Calculated properties

Formula	Space group	Functional	Remark	Enthalpy of mixing ΔH_mix from the Fm3̄m end members AgCl and KCl [meV/atom]
cubic K₃AgCl₄	Pm3̄m, cubic	PBE+D4	doubtful: the cell and its end members may not have kept one structure	62.38